First-principles data

Compound; Symmetry; System; Theory; Remark; Result
ferroelectric lithium tantalate; -; Co on the Ta site, 1 of 8 replaced; HSE06; -; "calculated gap between filled and empty levels 0.000 eV; net spin moment of the cell 4 μB; largest spin moment on one atom 2.836 μB"
triclinic In4AlP2As3; P1, no. 1; -; LDA; -; calculated gap between filled and empty levels 0.135 eV
wurtzite-stannite CCdTS; -; Br on the S site (site 1 of 3), 1 of 16 replaced; HSE06; -; "calculated gap between filled and empty levels 0.428 eV; net spin moment of the cell 1 μB; largest spin moment on one atom 0.183 μB"
chalcopyrite copper indium sulfide; I-42d, no. 122; -; optB86b-vdW; -; calculated gap between filled and empty levels 0.043 eV
InAl3P4; R3m; neutral In-on-P antisite (site 1 of 4), 32-atom cell; HSE06; -; calculated gap between filled and empty levels 0.000 eV
Cu2ZnSnSe4; I-42m; Fe substituting for Cu, 1 in 10; PBEsol; doubtful: the moment doesn't fit the electron count, so bands are partly filled on this k-mesh; calculated gap between filled and empty levels 0.000 eV
PdCuGaO4; Imma; neutral Ga vacancy, 28-atom cell; WC; -; calculated gap between filled and empty levels 0.000 eV
wolframite indium niobate; -; Mo on the Nb site, 1 of 4 replaced; r2SCAN0; -; "calculated gap between filled and empty levels 2.886 eV; net spin moment of the cell 1 μB; largest spin moment on one atom 0.840 μB"